DFT results

TM predicts that IrPt (R-3m, no. 166) has a D(E) averaged from about 0.2 eV below to about 0.2 eV above EF of 1.306 states/eV per atom, a Fermi velocity averaged over the Fermi surface of 4.895 10⁵ m/s, a Drude ħω_p (rms average over x, y and z) of 8.484 eV, a bare in-plane plasma frequency ωp,ab of 8.249 eV, an intraband plasma energy for polarisation parallel to the c axis of 8.937 eV and a directionally averaged resistivity–mean free path product of 4.246 10⁻¹⁶ Ω m².